Simulation summary

isolated Mo adatom on Rh(110) by DFT-PBEsol (remark: the adatom is metastable, as it's lower once it enters or rearranges the surface) => nearest Rh neighbor distance at the minimum-energy binding site 2.43 Å, adatom height at the lowest-energy site, relative to the outermost atom of the clean surface 1.14 Å, atoms-in-molecules (AIM) charge at the lowest-energy site 0.70 e, adatom local spin magnetic moment, magnitude, by Hirshfeld analysis at the energetically most favorable site 0.00 μB